First-principles data

monoclinic MoPO4F (No. 15) / PBEsol / density ρ: 3.855 g cm⁻³ / average nearest-neighbor distance ⟨dNN⟩: 1.666 Å / average bond length from Mo to its 6 closest atoms: 1.988 Å
Y5P4S, (100) surface slab, about 9 Å thick ({310} on the underlying cubic axes), with Sc for the outermost Y / HSE06 / calculated bandgap: 0.00 eV
tetragonal Ti2Ga (No. 139), substitutional Sn impurity at the Ga site (Sn_Ga), 1 in 9 / r2SCAN / energy of substitution: 0.41 eV
CsMnO6At (P312), neutral O vacancy, 27-atom cell, from the pure elements / r2SCAN / defect formation enthalpy ΔHf: 0.53 eV
LiSrZnF6 (P312) / PET-MAD-S 1.6 (machine-learned potential) / formation energy from the elements: -2.97 eV per atom
InAl2N3 (Imm2), (100) surface, 9.6 Å film / HISS / calculated Eg^dir: 3.444 eV
tetragonal Ta4W5 (No. 139), (101) slab, 9.1 Å film / r2SCAN / mean density of states in a window of roughly ±0.2 eV centred on EF: 0.785 states/eV per atom
orthorhombic Li2RuSnO6 (No. 34), (100) slab, 9.8 Å film / HSE06 (remark: doubtful: it includes the strain energy of another functional's geometry) / surface energy γ: 0.43 J m⁻²
rhombohedral KNa2LaCl6 (No. 146), neutral vacant Cl site (Va_Cl) (site 2 of 2), 30-atom cell / PBEsol / total magnetic moment per cell: 1 μB / largest local spin magnetic moment μ_spin: 0.190 μB
monoclinic zinc molybdate (No. 14) / r2SCAN / formation energy from the elements: -1.94 eV per atom; vs observed: ZnMoO4 (P-1): formation enthalpy -1139.7 kJ/mol
rutile-type tungsten dioxide / r2SCAN / mean density of states in a window of roughly ±0.4 eV centred on EF: 0.297 states/eV per atom
trigonal CaMnF6 (No. 149), neutral interstitial Ar (Ar_i), 24-atom cell / LDA+U / total magnetic moment per cell: 9 μB / largest local spin magnetic moment μ_spin: 2.875 μB
tetragonal Ca2ScRh7P3 (No. 119), neutral vacant P site (Va_P) (4-fold site), 26-atom cell / r2SCAN / average outward movement of the atoms coordinating the defect site: -0.117 Å / maximum displacement of a host atom from its unrelaxed position: 0.136 Å
triclinic Li6Nb2PO6 (No. 1), middle pair / BEEF-vdW (remark: doubtful: the moment doesn't fit the electron count, so bands are partly filled on this k-mesh) / total magnetic moment per cell: 0.666 μB / largest local spin magnetic moment μ_spin: 0.245 μB
Nb3Ir (Pm-3n), Lu substituting for Nb, 8.33% Lu / r2SCAN-L / mean density of states in a window of roughly ±0.4 eV centred on EF: 0.696 states/eV per atom
monoclinic NaSr2RuO6 (No. 14) / r2SCAN / calculated widest band gap in the vicinity of the Fermi level: 0.432 eV / calculated ε(lowest unoccupied) − ε(highest occupied): 0.000 eV
monoclinic Ba2GeBi2 (No. 12), substitutional Sr impurity at the Ba site (Sr_Ba) (10-fold site), 1 in 12 / PBEsol / energy of substitution: 0.36 eV
monoclinic AgHg2InS4 (No. 8) / r2SCAN / cell volume per atom: 25.4 Å³ per atom
alpha-Sr2VO4 (I4/mmm), Cd substituting for Sr, 1 in 10 / PBEsol / a-axis lattice constant: 3.761 Å / c-axis lattice parameter: 12.57 Å / avg. dopant–NN distance (9 neighbors): 2.629 Å / atomic volume change ΔΩ/Ω0: -0.860 %
ordered GaTe0.5Se0.5, neutral vacant Te site (Va_Te) in a sheet, 32-atom cell / PBEsol / electron affinity χ: 4.27 eV
tetragonal Rh5Ni4 (No. 139), (101) slab, 9.9 Å film / r2SCAN / mean density of states in a window of roughly ±0.2 eV centred on EF: 1.277 states/eV per atom / spin polarization around the Fermi energy: -34.46 % / largest local spin magnetic moment μ_spin: 1.044 μB
trigonal PtNi2Cu3 (No. 156), (11-20) slab, 7.8 Å film / HISS (remark: doubtful) / WF: 4.30 eV
tetragonal Mg5Ni (No. 123) / r2SCAN / a-axis lattice constant: 3.134 Å / c-axis lattice parameter: 11.83 Å / density ρ: 2.575 g cm⁻³ / average nearest-neighbor distance ⟨dNN⟩: 2.889 Å / smallest interatomic separation: 2.644 Å
orthorhombic MoCS (No. 36) / PBEsol / a-axis lattice constant: 3.012 Å / lattice parameter b: 10.09 Å / c-axis lattice parameter: 4.537 Å / density ρ: 6.742 g cm⁻³ / average nearest-neighbor distance ⟨dNN⟩: 1.880 Å / smallest interatomic separation: 1.731 Å
hexagonal MnFe (No. 187), (11-20) slab, 4.9 Å film / PBEsol (remark: doubtful) / magnetic moment per atom: 0.33 μ_B/atom
tetragonal Hf2Ti4In2C (No. 139), (101) slab, 19.6 Å film / HSE06 / WF: 4.33 eV
LaIrAuGa2 (P4/nmm), (100) surface, 8.6 Å film / r2SCAN / mean density of states in a window of roughly ±0.2 eV centred on EF: 0.533 states/eV per atom
trigonal PtAs (No. 164), substitutional Cu impurity at the Pt site (Cu_Pt), 1 in 18 / r2SCAN / a-axis lattice constant: 3.844 Å / c-axis lattice parameter: 6.039 Å / avg. dopant–NN distance (3 neighbors): 2.402 Å / atomic volume change ΔΩ/Ω0: -0.408 %
trigonal AuInSb (No. 156), (11-20) slab, 10.1 Å film / LDA / WF: 4.58 eV
rhombohedral SmC3O6H3 (No. 160), neutral O self-interstitial (O_i), 26-atom cell, from the pure elements / r2SCAN (remark: doubtful: it includes the strain energy of another functional's geometry) / defect formation enthalpy ΔHf: -2.53 eV
NiAs-type barium oxide (No. 194), (10-10) slab, 16.2 Å film / LDA (remark: doubtful: it includes the strain energy of another functional's geometry) / surface energy γ: 0.76 J m⁻²
Y5SnTe4 (I4/m), neutral Te vacancy, 30-atom cell, from the pure elements / HSE06 (remark: doubtful: it includes the strain energy of another functional's geometry) / defect formation enthalpy ΔHf: 3.94 eV